* orthorhombic Ca2In [Pnma], (100) surface: DFT (PBEsol) surface energy 0.66 J/m2
* ZrGa2 [Cmmm], (100) surface: DFT (r2SCAN) work function 3.91 eV
* rhombohedral LaGd2Ni9 [R-3m], (11-26) surface: DFT (r2SCAN) work function 3.42 eV
* monoclinic Ca2TiRuO6 [P2_1/c]: DFT (r2SCAN) net magnetic moment 0.20 μB/atom
* rhombohedral Co2Pd3 [R-3m]: DFT (r2SCAN) volume 13.5 Å³/atom
* tetragonal Pd8In2S [P4/mmm], neutral S monovacancy, S-rich: DFT (r2SCAN) formation energy 1.96 eV
* AgCd2GaS4 [I-42m]: hybrid DFT (HSE06) formation energy -0.71 eV/atom
* monoclinic Tl2BiSbTe4 [P2/m], (111) surface: r2SCAN+rVV10 ionization energy 4.60 eV
* orthorhombic CuCrO4 [Cmcm]: hybrid DFT (HSE06) volume 12.2 Å³/atom
* monoclinic HfTi7Si8O28 [C2]: r2SCAN+U volume 11.3 Å³/atom
* monoclinic Pd4B [C2/c], (11-1) surface: RPBE surface energy 1.11 J/m2
* half-Heusler TiCoSb, slab: large: DFT (r2SCAN) (remark: −1.34 eV on another face) adsorption energy of O by r2SCAN -1.81 eV
* Ta3W2 [I4/mmm]: r2SCAN+rVV10 density 17.89 g/cm³, energy above competing phases 4 meV/atom, cohesive energy 8.39 eV/atom, states at Fermi level 0.85 per eV per atom
* defect chalcopyrite HgGa2Te4, (101) surface: r2SCAN+rVV10 surface energy 0.44 J/m2
* monoclinic RhAg8Ge8Si7P24 [Cm]: DFT (r2SCAN) density 4.29 g/cm³, energy above competing phases 63 meV/atom, cohesive energy 3.70 eV/atom, states at Fermi level 0.17 per eV per atom
* cubic PdIn2 [Fm-3m], (211) surface: r2SCAN+rVV10 work function 4.10 eV
* LiZn2AlSe4 [I-42m], (102) surface: DFT (r2SCAN) adsorption energy of whole H2 in r2SCAN -0.09 eV
* SrCoRuO5 [P21/c]: DFT (r2SCAN) shear modulus 59 GPa, Young's modulus 152 GPa
* monoclinic ZnC4H2O4·2H2O [P2_1/c], (100) surface: r2SCAN+rVV10 ionization energy 7.37 eV
* cubic OsCu63 [Fm-3m]: DFT (r2SCAN) bulk modulus 166 GPa
* triclinic MnAl15Sn8O32 [P1]: DFT (r2SCAN) (remark: with spin-orbit coupling) energy above competing phases 106 meV/atom
* orthorhombic ScSF [Cmcm]: hybrid DFT (HSE06) calculated least direct gap 3.33 eV
* orthorhombic La2Cu3 [Cmcm]: DFT (r2SCAN) density 6.93 g/cm³, energy above competing phases 9 meV/atom, cohesive energy 4.08 eV/atom, states at Fermi level 0.72 per eV per atom
* monoclinic IrTe2 [C2/m]: DFT (r2SCAN) shear modulus 53 GPa, Young's modulus 134 GPa